First-principles data

Crystal	System	Theory	Remark	WF [eV]
NbMoS4	sheet	PW91	-	6.08
ReMoSe₄	2D form	r2SCAN	-	4.42
CrNbTe₄	2D form	LDA	-	4.80
TaSnS₄	2D form	RPBE	-	6.01
TaTeSe	2D form, +2.4% uniaxial strain in its plane, at right angles to a shortest lattice vector	PBEsol	-	5.02
TaSnS3Se	sheet, +2% biaxial strain in its plane	r2SCAN	doubtful	5.53
SnMoTe4	sheet	PBE	-	4.82
TaMoS₄	2D form	PBEsol	-	6.00